[r2SCAN on HSE06 geometries] monoclinic ZrO2 (P21/c), Co on Zr's site, charge 0, spin 5/2, about C1 symmetry, nucleus: O with 1 Co at 1.84 Å and 2 Zr at 2.11 to 2.18 Å, 1.84 Å from the atom with the most spin (remark: in a test radical the isotropic part was over 25% off the all-electron value): isotropic ¹⁷O hyperfine coupling a = -20.5 MHz, axial ¹⁷O hyperfine coupling b (A∥ = a + 2b) = 3.62 MHz
[PBEsol on HSE06 geometries] monoclinic hafnium(IV) oxide (P21/c, #14), complex formed by indium incorporated on the hafnium sublattice and tantalum incorporated on the hafnium sublattice, charge +1, spin 1/2, about C1 symmetry, nucleus: O with 2 Hf at 2.14 to 2.23 Å and 1 In at 2.20 Å, with the most spin: isotropic ¹⁷O hyperfine coupling a = -18.6 MHz, axial ¹⁷O hyperfine coupling b (A∥ = a + 2b) = -71.5 MHz, quadrupole coupling eQVzz/h of ¹⁷O = -6.75 MHz, net spin on the atom (in its Voronoi cell) = 0.492 electrons
[PBEsol on HSE06 geometries] α-aluminum(III) oxide (R-3c, #167), complex formed by hafnium incorporated on the aluminum sublattice and nitrogen incorporated on the oxygen sublattice, charge -1, spin 1/2, about C1 symmetry, nucleus: O with 3 Al at 1.79 to 1.99 Å and 1 Hf at 2.08 Å, 2.08 Å from the atom with the most spin: isotropic ¹⁷O hyperfine coupling a = 1.11 MHz, axial ¹⁷O hyperfine coupling b (A∥ = a + 2b) = -4.91 MHz, net spin on the atom (in its Voronoi cell) = 0.064 electrons
[PBEsol on HSE06 geometries] HfZrO4 (hafnium zirconate) (Pc, #7), complex formed by gallium incorporated on the hafnium sublattice and nitrogen incorporated on the oxygen sublattice, polar orthorhombic phase, Hf and Zr in alternate (001) planes, charge -1, spin 1/2, on the O site with 2 Hf and 1 Zr at a mean 2.11 Å, about C1 symmetry, nucleus: O with 1 Hf at 2.00 Å, 1 Ga at 2.10 Å and 1 Zr at 2.11 Å, 2.7 Å from the atom with the most spin (remark: this charge is never the stable one): isotropic ¹⁷O hyperfine coupling a = -4.93 MHz, axial ¹⁷O hyperfine coupling b (A∥ = a + 2b) = -5.29 MHz, net spin on the atom (in its Voronoi cell) = 0.031 electrons